DFT results

- tetragonal Cd1 Hg1 Te2 in P-4m2: PET-OMAD-S (machine-learned potential) volume 34.4 Å³ per atom
- monoclinic C4 Cs3 Pd2 Rb1 in Cm: PBEsol volume 27.8 Å³ per atom